- CoNi5Zn6 [Cmmm], (010) surface, 11.6 Å film: PBEsol work function φ 4.63 eV
- Pd2Au3Sn2 [C2/m], (010) surface, 3.5 Å film: PBEsol work function φ 4.65 eV
- In4GeS3 [Pmmn], (100) surface, 13.9 Å film: vdW-DF3-opt2 work function φ 4.16 eV
- orthorhombic Pd-Al compound Pd2Al [Pnma], (0 0 1) face, 11.7 Å film: HSE03 work function φ 4.40 eV
- hexagonal Nb-Au compound NbAu2 [P6/mmm], (10-10) face, 4.0 Å film: r2SCAN+SOC work function φ 5.35 eV
- Sr-Ni-Sn compound SrNi4Sn2, thin (101)-oriented layer, about 8 Å thick: HSE06 work function φ 3.68 eV
- monoclinic Ca-La-Ni-Ga compound CaLa2Ni4Ga2 [C2/m], (0 1 0) face, 4.1 Å film: r²SCAN work function φ 2.84 eV
- monoclinic Ca-Pd-Bi compound Ca2Pd2Bi [C2/c], (1 0 0) face, 14.6 Å film: PBEsol work function φ 2.98 eV
- Sc5GeTe4 [I4/m], (100) surface, 18.2 Å film: BEEF-vdW work function φ 3.50 eV
- monoclinic Nb2Mo2CN3 [P2/m], (1 1 0) face, 12.7 Å film: r²SCAN work function φ 3.71 eV
- tetragonal Pt-Pd-Al compound PtPd2Al [I4/mcm], (1 0 1) face, 11.1 Å film: r²SCAN work function φ 4.96 eV
- tetragonal Cu-Al compound Cu2Al [I41/amd], (0 0 1) face, 22.2 Å film: HISS work function φ 4.38 eV
- RuGeSi [P4/nmm], (001) surface, 10.7 Å film: vdW-DF2 (remark: doubtful) work function φ 4.64 eV
- hexagonal vanadium molybdenum silicide (VMoSi) [P-62m], (10-10) face, 5.7 Å film: r2SCAN+SOC work function φ 4.82 eV
- cubic Mg-Pt-Pd-Al compound MgPtPdAl [F-43m], (1 1 0) face, 4.4 Å film: HISS work function φ 4.26 eV
- monoclinic Ca2RhGeSn [C2/m], (0 1 0) face, 6.6 Å film: r²SCAN work function φ 3.61 eV
- SrInP, (100) film, about 7 Å thick (on the ordered crystal's own axes), with Ca for the outermost Sr: r²SCAN work function φ 4.08 eV
- Ta5W4Zn, (101) film, about 13 Å thick ({510} on the underlying cubic axes), with V for the outermost Ta: PBEsol work function φ 3.97 eV
- orthorhombic Sr-Pd-Ga compound Sr2Pd2Ga [Immm], (1 0 0) face, 4.3 Å film: LDA work function φ 2.21 eV
- tetragonal Ba2Sc2Sb2P [I4/mmm], (1 0 0) face, 12.3 Å film: PBEsol work function φ 2.91 eV
- orthorhombic Mg-In-Bi compound MgInBi [Pnma], (0 1 0) face, 10.0 Å film: r²SCAN work function φ 3.69 eV
- tetragonal ordered Ta1.5Nb0.5Mo [P4/mmm], (1 1 0) face, 6.8 Å film: vdW-DF-cx work function φ 4.30 eV
- MgCo4Sn6 [I-42m], (001) surface, 4.7 Å film: LDA work function φ 4.65 eV
- RhTeS2 [R-3m], (11-20) surface, 5.3 Å film: r²SCAN work function φ 5.06 eV
- palladium telluride (Pd3Te2), thin (010)-oriented layer, about 11 Å thick: r²SCAN work function φ 4.64 eV
- hexagonal quicksilver [P63/mmc], (0001) face, 13.3 Å film: HISS (remark: doubtful) work function φ 4.47 eV [experimental value: Hg (solid, R-3m): work function 4.49 eV (83 to 234 K, photoelectric threshold)]
- SbSe2 [R-3m], sheet, 4 layers: LDA (remark: doubtful: the result may have an error that comes from the set-up or the analysis) work function φ 5.45 eV
- monoclinic Nb-Au compound Nb4Au [C2/m], (1 0 0) face, 20.2 Å film: HSEsol work function φ 3.52 eV
- tetragonal Sc4AsSe4 [I4/m], (1 1 0) face, 12.0 Å film: PBEsol work function φ 3.91 eV
- K2Ni3Se4 [Fddd], (010) surface, 10.4 Å film: HISS work function φ 4.40 eV
- cubic Ta-Ni-Ga compound TaNi2Ga [Fm-3m], (1 1 0) face, 6.3 Å film: PBEsol work function φ 4.57 eV
- tetragonal zirconium titanium germanide (Zr2TiGe2) [P4/mbm], (1 0 1) face, 11.6 Å film: r2SCAN+SOC work function φ 3.71 eV